compound, space group, case, theory, remark, result
reaction Ir(Cp)* → Ir(cyclo[CCHCHCHCH])* + H* on Si-terminated IrSi(011) (axes b < a < c), -, -, optB88-vdW//rev-vdW-DF2, the same calculation in rev-vdW-DF2 missed its lab check, activation energy (E_a) relative to the adsorbed reactant state 1.59 eV
atomic H adsorbed on Ir(111) precovered with 6.8 I per nm², -, 1.03 nm² cell, rev-vdW-DF2, this method missed its lab check on clean surfaces, formation energy relative to H2(g) -0.02 eV; adsorption energy difference from the bare surface (positive if weaker) 0.49 eV
wurtzite GaN co-doped with Zn (8.33% of cation sites) and Zr (8.33% of cation sites), -, "(0001) film, 0% biaxial strain, one Ga40Zn4Zr4N48 SQS", LDA, the same calculation in r2SCAN+rVV10 missed its lab check, ion-clamped dielectric constant perpendicular to c 6.11; ε_zz^∞ (z ∥ c) 6.37
clean Mo(110) surface, -, "reaction Mo(PhEt)2 → C16H19Mo* + H* (by C-H scission; Mo(PhEt)2 = bis(ethylbenzene)molybdenum) at a full inhibitor layer of acetic acid (bound by AcOH → C2H3O* + O* + ½ H2; 3.9 per nm²), less one molecule per cell,, simulation cell cross-section 1.54 nm²", optB88-vdW//r2SCAN+rVV10, "not checked against measurements; an unconfirmed saddle; the inhibitors move aside, over an unknown barrier", "transition-state energy referenced to the reactants at infinite separation -1.35 eV; change in transition-state energy due to the inhibitor (inhibited − uninhibited, most favorable site on each) 1.51 eV"
TaF3(OH) → TaF3 + OH (gas phase), -, -, PBE0-D3(BJ)//ωB97X-D3(BJ), not checked against measurements, BDE(0 K) 4.75 eV
Ca2MgPd2, "Immm, No. 71", "r²SCAN geometry, a < b < c setting", PBEsol + Boltzmann transport with a constant mean free path, the same calculation in r2SCAN missed its lab check; the mean Hall coefficient's sign depends on the scattering that is assumed, "ordinary low-field Hall coefficient R_H for B ∥ a at 295 K (negative for electrons) 1.27 ×10⁻¹⁰ m³/C; weak-field ordinary Hall coefficient at 295 K with the magnetic field along the b axis 1.25 ×10⁻¹⁰ m³/C; initial slope dρ_H/dB of the ordinary Hall resistivity at 295 K for B ∥ c (negative if electron-like) 0.191 ×10⁻¹⁰ m³/C; ordinary ⟨R_H⟩ (295 K, B → 0, orientation average) 0.902 ×10⁻¹⁰ m³/C"
gas-phase ion-pair formation e⁻ + MoOCl(OMe) → MoCl(OMe)⁺ + O⁻ + e⁻, -, -, PBE0-D3(BJ)//ωB97X-D3(BJ), not checked against measurements, thermodynamic energy threshold E_thr at 0 K 12.55 eV
nitrogen substituting for oxygen in amorphous indium gallium oxide with In:Ga = 3:1, -, "O site originally coordinated by Ga (1.85 Å) and three In (2.17, 2.31, 2.32 Å), E_F at the CBM, referenced to ½N2 and ½O2", DD-PBE0, "a learned potential made the glass; not checked against measurements, and a related check on crystals missed; one site in one model", "defect formation energy, q = -1 3.53 eV"
a 4-atom Ni cluster on bare MgO(100), -, unreacted with the surface, PBEsol, the same calculation in r2SCAN+rVV10 missed its lab check, energy of the heaped or upright form less the flat-lying form -0.47 eV
(10-10) surface of AlN with one NH2 group bound to each outermost aluminum atom and one hydrogen atom to each outermost nitrogen atom, -, "Cl atom (in AlClH2N; bonded to Al; accepting 2 H bonds from N) of the adsorbed product of the step N-AlMeCl* + NH3 → N-AlCl(NH2)* + CH4 (earlier: AlMe2Cl monomer binds at N-H and loses Me as CH4), adsorbed at a surface density of 1.08 × 10¹⁴ per cm²", r2SCAN+rVV10, the product may have lower forms, interatomic distance between bonded Cl and Al atoms 2.19 angstrom; shortest H···acceptor distance among hydrogen bonds accepted from N 2.44 angstrom; height z (z = 0 at the top heavy atom of the adsorbate-free surface) 1.3 angstrom
"Ar–Kr pair (neutral atoms, isolated)", -, "lowest-energy state found, with respect to the isolated atoms", scalar-relativistic CCSD(T), the same calculation in r2SCAN missed its lab check on noble gases' repulsion below 80 eV, interatomic potential energy U(r) at r = 0.9 Å 201.6 eV; interatomic potential energy U(r) at r = 1 Å 138.0 eV; interatomic potential energy U(r) at r = 1.1 Å 94.61 eV; interatomic potential energy U(r) at r = 1.2 Å 66.05 eV; interatomic potential energy U(r) at r = 1.3 Å 47.96 eV; interatomic potential energy U(r) at r = 1.4 Å 36.49 eV
a-In-Zn-O (cation ratio In:Zn = 1:5), -, "Zn atom (bonded to 4 O; 3.97 Å from the defect) at interstitial H (charge -1; as a hydroxyl; nearest metals Zn at 2.4 Å, Zn at 2.5 Å, Zn at 2.5 Å, Zn at 2.5 Å and Zn at 2.6 Å)", LAK on r2SCAN geometries, "such values missed their lab check; a learned potential made the glass; it may ionize in a larger cell; metals trap two of the electrons, and in HSE06 such forms are almost never as stable as charge +1", C_Q(⁶⁷Zn) 27.5 MHz